amorphous gallium zinc oxide with an atomic Ga:Zn ratio of 1:2, Zn atom (neighbours O at 1.83, 1.85 and 1.94 Å; nearest metal Zn at 2.86 Å; 2.7 Å from the defect) at an O vacancy (charge +2; the missing O was bonded to 1 Ga and 3 Zn; nearest metals Zn at 2.3 Å, Zn at 2.4 Å, Zn at 2.7 Å, Ga at 3.0 Å and Ga at 3.5 Å) by r2SCAN (remark: not checked against measurements; a learned potential made the glass; without the cell's charged background, about 0.2 eV higher per unit of positive charge; with the core hole its sign may differ) → initial-state zinc 1s core-electron binding energy minus its mean value in the film without defects 1.00 eV, Zn 1s binding energy shift without final-state effects, relative to the same atom in the absence of the defect 0.71 eV
third transition state in the aqueous cleavage of the Ge-H bond of GeH2(GeH3)-H (a cluster model of germanium) by NH2O⁻, 3 further explicit waters, etchant at 1 mol/L, associative path; at this point: H transfer by B3LYP-D4/C-PCM → Ge(central)–H(leaving) bond length 5.237 Å, imaginary frequency (absolute value) 1299 cm⁻¹